DFT results

crystal, space group, method, remark, result
ordered Al0.25In0.75Sb, "P-43m, cubic", r²SCAN, -, V/N 33.7 Å^3/atom
spinel MnRh2O4, -, HSEsol, not the ground state, net magnetic moment μ 0.71 μ_B/atom